Calculated properties

Formula & Space group & Case & Theory & Remark & Result \\
\hline
scandium hafnium nitride ScHf3N2 & P-3m1, #164 & helium interstitial (He_i) & r²SCAN & in a cell of 24 atoms & binding energy for single-He insertion -2.27 eV; relaxation volume Ω_rel of an interstitial helium atom 3.2 Å3 \\
LaCuIn intermetallic & P-62m, #189 & helium interstitial (He_i) & r²SCAN & - & binding energy for single-He insertion -1.53 eV; relaxation volume Ω_rel of an interstitial helium atom 8.3 Å3; difference in total cell magnetic moment (with minus without one interstitial He atom) 1.14 Bohr magnetons \\
NaPrSe2 & R-3m & interstitial He & r²SCAN+rVV10 & 4f moments left out & binding energy for single-He insertion -0.76 eV; relaxation volume Ω_rel of an interstitial helium atom 11.0 Å3; difference in total cell magnetic moment (with minus without one interstitial He atom) 0.00 Bohr magnetons \\
MnP-type tungsten phosphide & - & helium interstitial (He_i) & r²SCAN & - & binding energy for single-He insertion -3.68 eV; relaxation volume Ω_rel of an interstitial helium atom 6.5 Å3; difference in total cell magnetic moment (with minus without one interstitial He atom) 0.00 Bohr magnetons \\
Zr2AlC MAX phase & P63/mmc, #194 & helium interstitial (He_i) & r²SCAN & - & binding energy for single-He insertion -1.31 eV; relaxation volume Ω_rel of an interstitial helium atom 4.1 Å3; difference in total cell magnetic moment (with minus without one interstitial He atom) 0.00 Bohr magnetons \\
yttrium nickel boride Y3Ni19B10 & C2/m, #12 & helium interstitial (He_i) & r²SCAN & - & binding energy for single-He insertion -2.32 eV; relaxation volume Ω_rel of an interstitial helium atom 4.0 Å3; difference in total cell magnetic moment (with minus without one interstitial He atom) 0.00 Bohr magnetons \\
Laves phase Ti2Ni3Si & - & helium interstitial (He_i) & r²SCAN & - & binding energy for single-He insertion -3.35 eV; relaxation volume Ω_rel of an interstitial helium atom 6.5 Å3; difference in total cell magnetic moment (with minus without one interstitial He atom) 0.21 Bohr magnetons \\
ordered TiGe0.5Si0.5 & P21/m, #11 & helium interstitial (He_i) & r²SCAN & - & binding energy for single-He insertion -3.62 eV; relaxation volume Ω_rel of an interstitial helium atom 7.8 Å3; difference in total cell magnetic moment (with minus without one interstitial He atom) 0.00 Bohr magnetons \\
Np2Ir3Ga intermetallic & P63/mmc, #194 & helium interstitial (He_i) & r²SCAN & - & binding energy for single-He insertion -3.09 eV; relaxation volume Ω_rel of an interstitial helium atom 7.1 Å3; difference in total cell magnetic moment (with minus without one interstitial He atom) 0.21 Bohr magnetons \\
FeCo7 intermetallic & Fm-3m, #225 & helium interstitial (He_i) & r²SCAN & - & binding energy for single-He insertion -4.75 eV; relaxation volume Ω_rel of an interstitial helium atom 7.4 Å3; difference in total cell magnetic moment (with minus without one interstitial He atom) 0.24 Bohr magnetons \\
Y3Rh2Si3 & Cmcm & interstitial He & r²SCAN & in a cell of 32 atoms & binding energy for single-He insertion -1.09 eV; relaxation volume Ω_rel of an interstitial helium atom 3.0 Å3 \\
KRh2Ge2 & I4/mmm & interstitial He & r²SCAN & - & binding energy for single-He insertion -0.86 eV; relaxation volume Ω_rel of an interstitial helium atom 22.5 Å3; difference in total cell magnetic moment (with minus without one interstitial He atom) 0.00 Bohr magnetons \\
ordered RhSn0.5Ge0.5 & P21/c, #14 & helium interstitial (He_i) & r²SCAN & - & binding energy for single-He insertion -2.46 eV \\
hafnium tantalum carbide Hf2Ta2C3 & C2/m, #12 & helium interstitial (He_i) & r²SCAN & - & binding energy for single-He insertion -3.36 eV; relaxation volume Ω_rel of an interstitial helium atom 5.2 Å3; difference in total cell magnetic moment (with minus without one interstitial He atom) 0.00 Bohr magnetons \\
BaMg8Al4 intermetallic & I4/mmm, #139 & helium interstitial (He_i) & r²SCAN & - & binding energy for single-He insertion -1.66 eV; relaxation volume Ω_rel of an interstitial helium atom 11.6 Å3; difference in total cell magnetic moment (with minus without one interstitial He atom) 0.00 Bohr magnetons \\
titanium indium nitride Ti2In2N & R-3m, #166 & helium interstitial (He_i) & r²SCAN & - & binding energy for single-He insertion -2.40 eV; relaxation volume Ω_rel of an interstitial helium atom 7.9 Å3; difference in total cell magnetic moment (with minus without one interstitial He atom) 0.00 Bohr magnetons \\
tantalum sulfide Ta2S & Pbcm, #57 & helium interstitial (He_i) & r²SCAN & - & binding energy for single-He insertion -1.52 eV; relaxation volume Ω_rel of an interstitial helium atom 6.7 Å3; difference in total cell magnetic moment (with minus without one interstitial He atom) 0.00 Bohr magnetons \\
Nb3B2 & P4/mbm & interstitial He & r²SCAN & - & binding energy for single-He insertion -4.31 eV; relaxation volume Ω_rel of an interstitial helium atom 4.5 Å3; difference in total cell magnetic moment (with minus without one interstitial He atom) 0.00 Bohr magnetons \\
strontium gadolinium oxide SrGd2O4 & Pnma, #62 & helium interstitial (He_i) & r²SCAN & - & binding energy for single-He insertion -1.07 eV; relaxation volume Ω_rel of an interstitial helium atom 3.7 Å3; difference in total cell magnetic moment (with minus without one interstitial He atom) 0.00 Bohr magnetons \\
zirconium digermanide (ZrGe2) & Cmcm, #63 & helium interstitial (He_i) & r²SCAN & - & binding energy for single-He insertion -2.76 eV; relaxation volume Ω_rel of an interstitial helium atom 8.3 Å3; difference in total cell magnetic moment (with minus without one interstitial He atom) 0.00 Bohr magnetons \\
TiP2 & Pnma & interstitial He & r²SCAN & in a cell of 24 atoms & binding energy for single-He insertion -3.37 eV; relaxation volume Ω_rel of an interstitial helium atom 7.6 Å3 \\
lanthanum nickel oxide La18Ni12O41 & Cm, #8 & helium interstitial (He_i) & r²SCAN+U & - & binding energy for single-He insertion -0.73 eV; relaxation volume Ω_rel of an interstitial helium atom 4.7 Å3; difference in total cell magnetic moment (with minus without one interstitial He atom) 0.00 Bohr magnetons \\
gold oxide AuO & C2/m, #12 & helium interstitial (He_i) & r²SCAN & in a cell of 12 atoms & binding energy for single-He insertion -0.57 eV; relaxation volume Ω_rel of an interstitial helium atom 26.7 Å3 \\
NbIrSi & Pnma & interstitial He & r²SCAN & - & binding energy for single-He insertion -4.18 eV; relaxation volume Ω_rel of an interstitial helium atom 5.9 Å3; difference in total cell magnetic moment (with minus without one interstitial He atom) 0.00 Bohr magnetons \\
nickel platinum silicide Ni7PtSi8 & P-1, #2 & helium interstitial (He_i) & r²SCAN & - & binding energy for single-He insertion -3.47 eV; relaxation volume Ω_rel of an interstitial helium atom 6.7 Å3; difference in total cell magnetic moment (with minus without one interstitial He atom) 0.00 Bohr magnetons \\
ruthenium oxide Ru2O5 & C2/c, #15 & helium interstitial (He_i) & r²SCAN & in a cell of 14 atoms & binding energy for single-He insertion -1.30 eV; relaxation volume Ω_rel of an interstitial helium atom 6.2 Å3 \\
β-magnesium orthosilicate & - & helium interstitial (He_i) & r²SCAN & - & binding energy for single-He insertion -1.85 eV; relaxation volume Ω_rel of an interstitial helium atom 4.3 Å3; difference in total cell magnetic moment (with minus without one interstitial He atom) 0.00 Bohr magnetons \\
cadmium beryllium telluride CdBeTe2 & Pna21, #33 & helium interstitial (He_i) & r²SCAN+rVV10 & - & binding energy for single-He insertion -0.41 eV; relaxation volume Ω_rel of an interstitial helium atom 3.8 Å3; difference in total cell magnetic moment (with minus without one interstitial He atom) 0.00 Bohr magnetons \\
BaAu2Zn3 intermetallic & C2/m, #12 & helium interstitial (He_i) & r²SCAN & - & binding energy for single-He insertion -0.56 eV; relaxation volume Ω_rel of an interstitial helium atom 7.0 Å3; difference in total cell magnetic moment (with minus without one interstitial He atom) 0.00 Bohr magnetons \\
Zr2Ni7 & C2/m & interstitial He & r²SCAN & - & binding energy for single-He insertion -3.38 eV; relaxation volume Ω_rel of an interstitial helium atom 6.0 Å3; difference in total cell magnetic moment (with minus without one interstitial He atom) 0.00 Bohr magnetons \\
titanium vanadium carbide Ti5VC4 & C2/m, #12 & helium interstitial (He_i) & r²SCAN & in a cell of 20 atoms & binding energy for single-He insertion -2.47 eV; relaxation volume Ω_rel of an interstitial helium atom 5.3 Å3 \\
gadolinium scandium oxide GdScO2 & R-3m, #166 & helium interstitial (He_i) & r²SCAN & in a cell of 24 atoms & binding energy for single-He insertion -1.35 eV; relaxation volume Ω_rel of an interstitial helium atom 4.1 Å3 \\